Compound & Space group & Theory & Density of states within about 0.2 eV of the Fermi level [states/eV per atom] \\
\hline
InPRh$_{2}$ & Pmmn & HSE & 0.234 \\